Calculated properties

When CdZn5O6 (P3m1) is calculated with PBE, the calculated band-gap energy is 0.24 eV.
We ran PET-OMAD-S (machine-learned potential) on Al3As5Ga5Sb3 (No. 156) and found that its B0 is 58 GPa.
When GeSi2O6 (C2) (-1% biaxial strain in the (001) plane) is calculated with PET-MAD-S 1.6 (machine-learned potential), the cell volume per atom is 12.8 Å^3/atom.
We ran PET-OMat-S (machine-learned potential) on BrNTi2 (No. 187) ((0001)-plane biaxial strain: -2%) and found that its cell volume per atom is 13.3 Å^3/atom.
When BiSbSe4 (No. 63) is calculated with r2SCAN, the cell volume per atom is 35.0 Å^3/atom.
Experimentally, unstrained CSi (cubic, F-43m) has a smallest direct gap of 6.0 eV (300 K). When CSi (No. 186) ((0001)-plane biaxial strain: -1%) is calculated with GFN1-xTB (tight binding), the calculated minimum direct energy gap is 3.010 eV.
When TiWC (P3m1) (at 10 GPa) is calculated with PBEsol, the N(E) within ~0.2 eV of EF is 0.343 states/eV per atom and the average band velocity magnitude at EF is 2.278 10⁵ m/s.
We ran r2SCAN on C8Si7Sn (No. 156) ((0001)-plane biaxial strain: +1.6%) and found that its cell volume per atom is 11.3 Å^3/atom.
We ran PBE on RuPt4 (I4/mmm) (+1.5% biaxial strain in the (001) plane) and found that its cell length a is 2.809 angstrom, its unit-cell parameter c is 19.54 angstrom, its ρ_calc is 18.99 g/cc, its average nearest-neighbor distance is 2.752 angstrom, its smallest first-neighbour distance of platinum is 2.715 angstrom and its maximum first-shell bond length around platinum is 2.837 angstrom.
When InBi (P4/nmm) is calculated with PBEsol, the B0 is 43 GPa.
We ran PBEsol on CGe3HfSi3 (No. 25) ((100)-plane biaxial strain: -3%) and found that its cell volume per atom is 18.6 Å^3/atom.
We ran GFN1-xTB (tight binding) on a two-dimensional crystal of Si and found that its in-plane ⟨Y2D⟩ is 56.86 N/m.
We ran r2SCAN+D3(BJ) on Mg2GeSiO6 (R3) and found that its CBM effective mass is 0.42 m_e.
When AlAs2Ga3P2 (No. 6) ((001)-plane biaxial strain: +0.8%) is calculated with PBE+D3, the calculated band-gap energy is 1.10 eV.
When O6Sr2TiZr (No. 87) is calculated with PBE, the calculated band-gap energy is 2.77 eV.
When Ru2N (R-3m) is calculated with PBE, the N(E) within ~0.2 eV of EF is 1.010 states/eV per atom and the average band velocity magnitude at EF is 4.575 10⁵ m/s.